DFT results

When the reaction O-H* + MoO2Cl2 → O-MoO2Cl* + HCl at a full inhibitor layer of butylphosphonic acid (bound by BuPO3H2 + OH* → PC4H10O3* + H2O; 1.4 per nm²) on amorphous WO3 with 4.1 OH/nm² (model of the native oxide on W) (1.46 nm² surface unit cell, gas-phase pressure of 10 Pa) is calculated with transition-state theory on r2SCAN+rVV10 (remark: not checked against measurements; an unconfirmed saddle; one patch of a glass that a learned potential made; with estimated vibrations), the Arrhenius activation energy of the surface reaction starting from the adsorbed state at 400 °C is 0.47 eV, the base-10 logarithm of the Arrhenius A factor for reaction from the adsorbed precursor state in s⁻¹ at 400 °C is 13.2, the log10[k(400 °C)/s⁻¹] for the adsorbed precursor state reacting is 9.7, the base-10 logarithm of the reverse rate coefficient in s⁻¹ at 400 °C is 11.1 and the log10 of the reaction probability at 400 °C is -3.1. We ran transition-state theory on rev-vdW-DF2//r2SCAN+rVV10 on the reaction Ru(tmm)(CO)3 → Ru(tmm)(CO)2* + CO* (Ru(tmm)(CO)3 = tricarbonyl(trimethylenemethane)ruthenium) at a full inhibitor layer of pentanenitrile (bound by BuCN → C5H8N* + ½ H2; 2.8 per nm²) on pristine TiN(100) (1.78 nm² surface unit cell, gas-phase pressure of 10 Pa) (remark: not checked against measurements; from a constrained structure, not a true saddle; its electronic state is in doubt; with estimated vibrations) and found that its Arrhenius activation energy of the surface reaction starting from the adsorbed state at 250 °C is 1.50 eV, its log10[k(250 °C)/s⁻¹] for the adsorbed precursor state reacting is -1.4 and its log10 of the site-normalised forward rate (s⁻¹) at 250 °C, reverse step neglected is -9.9. We ran transition-state theory on r2SCAN+rVV10 on the reaction Mo(cht)(CO)2* + H2 → MoH(cht)(CO)2* + H* (with that H on an atom that held the fragment, with further changes of bonds) on amorphous HfO2 with 6.7 OH per nm² on which Mo(cht)(CO)3 has adsorbed as Mo(cht)(CO)2* with release of CO (1.19 nm² surface unit cell, gas-phase pressure of 10 Pa) (remark: not checked against measurements; one patch of a glass that a learned potential made; other bonds change too; the precursor's own reaction is doubtful; the product can fall back, so it assumes a further step that takes 1 s; the reference surface relaxed to a lower form; the saddle may be that of another motion; the surface rearranged as it relaxed; with estimated vibrations) and found that its log10 of the net turnover frequency in s⁻¹ at 150 °C, neglecting competing reactions is -17.8, its log10 of the net turnover frequency in s⁻¹ at 250 °C, neglecting competing reactions is -16.4, its log10 of the net turnover frequency in s⁻¹ at 350 °C, neglecting competing reactions is -15.5 and its log10 of the net turnover frequency in s⁻¹ at 450 °C, neglecting competing reactions is -14.8. When MoCl5 adsorbed on a full inhibitor layer of aniline (bound by aniline + OH* → C6H6N* + H2O; 3.8 per nm²) on OH-terminated disordered RuO2 layer on Ru(0001) at 3.8 OH/nm², modelling native ruthenium oxide (1.57 nm² surface unit cell) is calculated with rev-vdW-DF2//r2SCAN+rVV10 (remark: not checked against measurements; its electronic state is in doubt; one patch of a glass that a learned potential made; the adsorbed precursor is ionized, so this holds only at about one per cell), the non-dissociative adsorption energy (negative if bound) is -0.88 eV. We ran HSE06-D3(BJ)//r2SCAN+rVV10 on the reaction Ru(tmm)(CO)3 → Ru(tmm)(CO)2* + CO (Ru(tmm)(CO)3 = tricarbonyl(trimethylenemethane)ruthenium) at a full inhibitor layer of butanethiol (bound by BuSH + OH* → C4H9S* + H2O; 4.1 per nm²) on native oxide of molybdenum, modeled as amorphous MoO3 with 4.1 OH per nm² (1.46 nm² surface unit cell) (remark: not checked against measurements; one patch of a glass that a learned potential made) and found that its reaction energy to the adsorbed products, relative to the separated reactants is 1.34 eV. When the reaction O-H* + Hf(MeCp)2Me(OMe) → O-Hf(MeCp)2Me* + MeOH (Hf(MeCp)2Me(OMe) = methoxo(methyl)bis(methylcyclopentadienyl)hafnium) on Si(100)(2×1) saturated with one OH/H pair per dimer (all OH on one side of the row) (1.18 nm² surface unit cell, gas-phase pressure of 10 Pa) is calculated with transition-state theory on r2SCAN+rVV10 (remark: not checked against measurements), the Arrhenius activation energy of the gaseous product's desorption step, 250 °C is 0.62 eV, the log₁₀ of the Arrhenius prefactor for desorption of the gaseous reaction product, in s⁻¹, at 250 °C is 17.2 and the log10 of the first-order rate constant for desorption of the gaseous product in s⁻¹ at 250 °C is 11.2. When the reaction HfI4 → HfI3* + I* at a full inhibitor layer of bis(dimethylamino)dimethylsilane (bound by SiMe2(NMe2)2 → SiC6H17N2* + ½ H2; 1.9 per nm²), less one molecule per cell, on bare Ru(0001) surface (1.57 nm² surface unit cell, gas-phase pressure of 10 Pa) is calculated with transition-state theory on optB88-vdW//r2SCAN+rVV10 (remark: not checked against measurements; from a constrained structure, not a true saddle; no saddle was found; the product can fall back, so it assumes a further step that takes 1 s; with estimated vibrations), the log10 of the net turnover frequency in s⁻¹ at 150 °C, neglecting competing reactions is 1.9, the log10 of the net turnover frequency in s⁻¹ at 250 °C, neglecting competing reactions is 1.7 and the log10 of the net turnover frequency in s⁻¹ at 350 °C, neglecting competing reactions is 1.5. We ran transition-state theory on r2SCAN+rVV10 on the reaction MoO2Cl2 → MoO2Cl2* (between the inhibitors) at a full inhibitor layer of butanethiol (bound by BuSH → C4H9S* + H*; 4.4 per nm²), less one molecule per cell, on bare NiSi(010) slab cut from the Pnma cell with b as its shortest edge (1.13 nm² surface unit cell, gas-phase pressure of 10 Pa) (remark: not checked against measurements; from a constrained structure, not a true saddle; other bonds change too; the reference layer relaxed to a lower form; the slab has a lower form; the top may be a constrained point on the way into the layer; with estimated vibrations) and found that its log10 of the net turnover frequency in s⁻¹ at 250 °C, neglecting competing reactions is 2.0, its log10 of the net turnover frequency in s⁻¹ at 400 °C, neglecting competing reactions is 1.5 and its log10 of the net turnover frequency in s⁻¹ at 550 °C, neglecting competing reactions is 1.1. We ran transition-state theory on r2SCAN+rVV10 on the reaction O-H* + Hf(NMe2)4 → O-Hf(NMe2)3* + HNMe2 (Hf(NMe2)4 = tetrakis(dimethylamido)hafnium) at a full inhibitor layer of octylphosphonic acid (bound by OctPO3H2 + OH* → PC8H18O3* + H2O; 4.1 per nm²), less one molecule per cell, on OH-terminated amorphous SiO2 (4.1 OH nm⁻²) (1.45 nm² surface unit cell, gas-phase pressure of 10 Pa) (remark: not checked against measurements; an unconfirmed saddle; one patch of a glass that a learned potential made; the reference layer relaxed to a lower form; the separated products may be too high; the slab has a lower form; with estimated vibrations) and found that its log10 of the net turnover frequency in s⁻¹ at 150 °C, neglecting competing reactions is -7.2, its log10 of the net turnover frequency in s⁻¹ at 250 °C, neglecting competing reactions is -6.4 and its log10 of the net turnover frequency in s⁻¹ at 350 °C, neglecting competing reactions is -5.8. When the reaction MoO2(acac)2 → MoO(acac)2* + O* (MoO2(acac)2 = bis(acetylacetonato)dioxomolybdenum) at a full inhibitor layer of butanethiol (bound by BuSH → C4H9S* + ½ H2; 6.1 per nm²) on bare W(110) surface (1.48 nm² surface unit cell, gas-phase pressure of 10 Pa) is calculated with transition-state theory on r2SCAN+rVV10 (remark: not checked against measurements; from a constrained structure, not a true saddle; the final products' energy is unknown; with estimated vibrations), the log10 of the net turnover frequency in s⁻¹ at 150 °C, neglecting competing reactions is -68.1, the log10 of the net turnover frequency in s⁻¹ at 250 °C, neglecting competing reactions is -56.2 and the log10 of the net turnover frequency in s⁻¹ at 350 °C, neglecting competing reactions is -48.0. We ran transition-state theory on ωB97M-V//r2SCAN+rVV10 on the reaction MoCl5 → MoCl4* + Cl* on hydroxylated h-La2O3(0001) with 10.0 OH nm⁻² (1.20 nm² surface unit cell, gas-phase pressure of 10 Pa) (remark: r2SCAN+rVV10 missed its lab check on sticking probabilities; a higher saddle may lie on the way; a lower path may exist; includes a rearrangement of the surface; other bonds change too; the product can fall back, so it assumes a further step that takes 1 s; the slab has a lower form; the surface has many forms, and lower ones may exist) and found that its log10 of the net turnover frequency in s⁻¹ at 150 °C, neglecting competing reactions is 1.7, its log10 of the net turnover frequency in s⁻¹ at 250 °C, neglecting competing reactions is 1.5, its log10 of the net turnover frequency in s⁻¹ at 350 °C, neglecting competing reactions is 1.5 and its log10 of the net turnover frequency in s⁻¹ at 450 °C, neglecting competing reactions is 1.4. When the reaction MoO2Cl2 → MoO2Cl* + Cl* at a full inhibitor layer of pyridine (bound by pyridine → C5H4N* + ½ H2; 4.2 per nm²) on bare Pt(111) surface (1.67 nm² surface unit cell) is calculated with rev-vdW-DF2//r2SCAN+rVV10 (remark: not checked against measurements; from a constrained structure, not a true saddle; the inhibitors move aside, over an unknown barrier; the top may be a constrained point on the way into the layer), the TS energy relative to separated reactants is 0.11 eV and the inhibitor-induced shift in transition-state energy (inhibited minus uninhibited surface, each at its best site) is 1.20 eV. We ran rev-vdW-DF2//r2SCAN+rVV10 on the reaction F* + Hf(NEtMe)4 → NEtMe* + HfF(NEtMe)3 (Hf(NEtMe)4 = tetrakis(ethylmethylamido)hafnium) on a-Al2O3 (F coverage: 7.2 nm⁻²) (2.22 nm² surface unit cell) (remark: r2SCAN+rVV10 missed its lab check on barriers; a lower path may exist; includes a rearrangement of the surface; one patch of a glass that a learned potential made; the saddle may be that of another motion; the slab has a lower form) and found that its surface reaction barrier starting from the adsorbed state is 2.54 eV. We ran transition-state theory on r2SCAN+rVV10 on MoO2Cl2 adsorbed on a full inhibitor layer of 1-octanethiol (bound by OctSH → C8H17S* + ½ H2; 5.9 per nm²), less one molecule per cell, on bare Mo(110) surface (1.54 nm² surface unit cell) (remark: not checked against measurements; it binds more strongly between the inhibitors; the adsorbed precursor has a lower state, perhaps behind a barrier; the reference layer relaxed to a lower form; with estimated vibrations) and found that its molecular desorption activation energy from the local Arrhenius slope at 400 °C is 0.66 eV, its log₁₀ of the Arrhenius prefactor for desorption of the intact molecule, in s⁻¹, at 400 °C is 16.4, its log10 of the rate constant for non-dissociative desorption in s⁻¹ at 250 °C is 10.0, its log10 of the rate constant for non-dissociative desorption in s⁻¹ at 400 °C is 11.5 and its log10 of the rate constant for non-dissociative desorption in s⁻¹ at 550 °C is 12.4. We ran transition-state theory on r2SCAN+rVV10 on dimethylbis(methylcyclopentadienyl)hafnium adsorbed on bare Cu(111) (1.48 nm² cell, gas at 10 Pa) and found that its log10 θ_mol,eq (fractional, non-reactive) at 250 °C is -2.4. We ran rev-vdW-DF2//r2SCAN+rVV10 on HfCl4 adsorbed on a full inhibitor layer of trimethoxy(propyl)silane (bound by Si(nPr)(OMe)3 → SiC6H15O3* + ½ H2; 1.4 per nm²), less one molecule per cell, on bare Co(0001) (1.47 nm² cell) (remark: not checked against measurements; the inhibitors move aside, over an unknown barrier) and found that its non-dissociative adsorption energy (negative if bound) is -2.11 eV. We ran r2SCAN+rVV10 on methoxo(methyl)bis(methylcyclopentadienyl)hafnium adsorbed on a-Si2N2O with NH2, OH and NH surface densities of 1.7, 3.4 and 3.4 nm⁻² (1.18 nm² surface unit cell) (remark: not checked against measurements; one patch of a glass that a learned potential made; the slab has a lower form) and found that its non-dissociative adsorption energy (negative if bound) is -1.14 eV. When RuO4 adsorbed on OH/H2O-terminated GaN(0001), with OH on 3/4 and H2O on 1/4 of the topmost Ga atoms (1.05 nm² surface unit cell) is calculated with r2SCAN+rVV10 (remark: the polar slab has an unscreened field; the slab has a lower form), the nearest-neighbor distance from the molecule's O to surface H is 2.10 Å and the q_Bader of the adsorbed molecule is -0.04 e. When the reaction Mo(CO)2(NO)* + H2 → MoH(CO)2(NO)* + H* (with that H on an atom that held the fragment) on amorphous TiO2 with 4.1 OH per nm², carrying the product of O-H* + Mo(MeCp)(CO)2(NO) → O-Mo(CO)2(NO)* + MeCpH (1.46 nm² surface unit cell, gas-phase pressure of 10 Pa) is calculated with transition-state theory on optB88-vdW//r2SCAN+rVV10 (remark: not checked against measurements; one patch of a glass that a learned potential made; with estimated vibrations), the Arrhenius activation energy of the surface reaction starting from the adsorbed state at 250 °C is 0.95 eV, the log10[k(250 °C)/s⁻¹] for the adsorbed precursor state reacting is 5.0, the base-10 logarithm of the reverse rate coefficient in s⁻¹ at 250 °C is 5.6 and the log10 of the site-normalised forward rate (s⁻¹) at 250 °C, reverse step neglected is -4.3. When the reaction [C6H6N]* + Ru(tmm)(CO)3 → [C6H6N]Ru(tmm)(CO)2* + CO (Ru(tmm)(CO)3 = tricarbonyl(trimethylenemethane)ruthenium) at a full inhibitor layer of aniline (bound by aniline + OH* → C6H6N* + H2O; 4.3 per nm²) on amorphous InGaZnO4 with 6.9 OH per nm² (1.16 nm² cell, gas at 10 Pa) is calculated with transition-state theory on r2SCAN+rVV10 (remark: not checked against measurements; from a constrained structure, not a true saddle; one patch of a glass that a learned potential made; the slab has a lower form; with estimated vibrations), the base-10 logarithm of the Arrhenius A factor for reaction from the adsorbed precursor state in s⁻¹ at 250 °C is 12.9 and the log10[k(250 °C)/s⁻¹] for the adsorbed precursor state reacting is -25.4. When the reaction Mo(NtBu)2(NMe2)* + H2 → MoH(NtBu)(NHtBu)(NMe2)* on hydroxylated monoclinic ZrO2(-111), with 4.5 bridging OH per nm², carrying the product of O-H* + Mo(NtBu)2(NMe2)2 → O-Mo(NtBu)2(NMe2)* + HNMe2 (1.33 nm² cell, gas at 10 Pa) is calculated with transition-state theory on HSE06-D3(BJ)//r2SCAN+rVV10 (remark: not checked against measurements; with estimated vibrations), the log10[k(250 °C)/s⁻¹] for the adsorbed precursor state reacting is -5.8. We ran ωB97M-V//r2SCAN+rVV10 on the reaction N-H* + HfCl4 → N-HfCl3* + HCl at a full inhibitor layer of pinacolborane (bound by HBpin + H* → BC6H12O2* + H2; 1.7 per nm²) on amorphous Si3N4 with 4.3×10¹⁴ cm⁻² NH2 and 4.3×10¹⁴ cm⁻² NH (1.16 nm² surface unit cell) (remark: not checked against measurements; its edge-sharing tetrahedra may be unusually reactive; one patch of a glass that a learned potential made; the slab has a lower form) and found that its reaction energy to the adsorbed products, relative to the separated reactants is -0.84 eV. When the reaction O-H* + HfCl4 → O-HfCl3* + HCl on Si0.5Ge0.5(100), with OH on each dimer's Si and H on its Ge, on alternate sides of the row (1.22 nm² cell) is calculated with ωB97M-V//r2SCAN+rVV10 (remark: not checked against measurements; one random arrangement of the alloy), the reaction energy to the adsorbed products, relative to the separated reactants is -0.88 eV, the ΔE_rxn (separated reactants → separated products) is -0.45 eV and the gaseous product desorption energy is 0.44 eV. When the reaction HfCl4 → HfCl3* + Cl* at a full inhibitor layer of 3-hexyne (bound by hexyne + H* → C6H11*; 2.8 per nm²) on Cu2O(100) with bridging OH at an areal density of 5.6/nm², standing in for copper's native oxide (1.43 nm² surface unit cell) is calculated with r2SCAN+rVV10 (remark: not checked against measurements; in the adsorbed product the ligand only bridges to the surface), the reaction energy to the adsorbed products, relative to the separated reactants is -1.70 eV.